Simulation summary

Q: What does SCAN give for a neutral vacancy on the platinum sublattice (site 3 of 4) in Mg2RuPt9 in P4/mmm (24-atom simulation cell, with respect to the elemental phases) (remark: doubtful: it includes the strain energy of another functional's geometry)?
A: The defect formation enthalpy ΔH_f is 1.9 eV.

Task: estimate the HSE06 result for a neutral vacancy on the zirconium sublattice in ZrNiCu4 in F-43m (24-atom simulation cell, with respect to the elemental phases) (remark: doubtful: it includes the strain energy of another functional's geometry).
Answer: defect formation enthalpy ΔH_f 3.7 eV

Q: What does r2SCAN give for a neutral Ca vacancy (next to 10 Ca and 2 Y) in Ca8Y in I4/mmm (27-atom cell, Ca-rich)?
A: The defect formation enthalpy ΔH_f is 1.4 eV.

Task: estimate the LDA result for a neutral Co vacancy in TaMoRh3Co3 in P-6m2 (24-atom cell, from the pure elements) (remark: doubtful: it includes the strain energy of another functional's geometry).
Answer: defect formation enthalpy ΔH_f 2.6 eV